Simulation summary

## ScSbSeTe2, sheet, +0.5% uniaxial strain along a shortest lattice vector
GGA-PBE results
E_strain: 0.122 meV per atom
uniaxial membrane stress (negative in compression): 0.298 N/m

## orthorhombic CMo₂, +1% equibiaxial strain in (001)
MACE-MPA-0 (machine-learned potential) results
E_strain: 3.544 meV per atom
⟨σ_∥⟩ (tension positive): 4.551 GPa

## BaS (P63/mmc), +1.6% uniaxial strain along [1-100]
PET-OMat-S (machine-learned potential) results
E_strain: 1.411 meV per atom
uniaxial tensile stress (negative in compression): 0.832 GPa

## Rh₂Ru₃ (C2/m), +6.75% shear, axes [001] and [010]
SevenNet-l3i5 (machine-learned potential) results
E_strain: 13.63 meV per atom
shearing stress (τ): 4.578 GPa

## Y2Sc5InN8 (Cmmm), +2.25% shear strain between [010] and [001]
GGA-PBEsol results
E_strain: 2.675 meV per atom
shearing stress (τ): 3.126 GPa

## CuCr2Se4 (Fd-3m), +0.8% uniaxial strain along [001]
CHGNet 0.3.0 (machine-learned potential) results
E_strain: 0.102 meV per atom
uniaxial tensile stress (negative in compression): 0.204 GPa

## Ga₃O₆Sc (Cm), (001) biaxial strain, ε_∥ = +3%, ε_⊥ = 0
GFN1-xTB (tight binding) results
E_strain: 15.90 meV per atom
⟨σ_∥⟩ (tension positive): 7.726 GPa

## Al₃AsP₂ (Imm2), +2% strain applied along the [001] axis
AM05 results
E_strain: 2.156 meV per atom
uniaxial tensile stress (negative in compression): 1.662 GPa

## AuFeV₆ (Pm-3), +1.2% shear, axes [110] and [001]
MACE-MPA-0 (machine-learned potential) results
E_strain: 0.342 meV per atom
shearing stress (τ): 0.680 GPa

## Ba2TiSnO6 (P4/mmm), +4.5% uniaxial strain along [110], other dimensions held
rigid-ion Morse (force field) results
E_strain: 22.19 meV per atom
uniaxial tensile stress (negative in compression): 11.20 GPa

## Cd₂MgS₃ (P6₃mc), +2% equibiaxial strain in (10-10)
GGA-PBE results
E_strain: 4.419 meV per atom
⟨σ_∥⟩ (tension positive): 1.540 GPa

## ordered Ge₀.₇₅Si₀.₂₅ (R-3m), (0001) biaxial strain, ε_∥ = +1.5%, ε_⊥ = 0
Tersoff (force field) results
E_strain: 6.196 meV per atom
⟨σ_∥⟩ (tension positive): 2.910 GPa

## FeCo7 (P-6m2), +1.6% biaxial strain in the (0001) plane, other dimensions held
SevenNet-l3i5 (machine-learned potential) results
E_strain: 5.291 meV per atom
⟨σ_∥⟩ (tension positive): 5.102 GPa

## β-N₄Si₃, (10-10) biaxial strain, ε_∥ = +2%, ε_⊥ = 0
PET-OMat-S+D3(BJ) (machine-learned potential) results
E_strain: 14.45 meV per atom
⟨σ_∥⟩ (tension positive): 10.63 GPa

## CdHg₂O₆Zn₃ (Cm), +1.5% equibiaxial strain in (100)
GGA-PBEsol results
E_strain: 1.860 meV per atom
⟨σ_∥⟩ (tension positive): 1.536 GPa

## GeN₂OSi (Cm), +1% strain applied along the [100] axis
PET-MAD-S 1.6 (machine-learned potential) results
E_strain: 0.701 meV per atom
uniaxial tensile stress (negative in compression): 1.792 GPa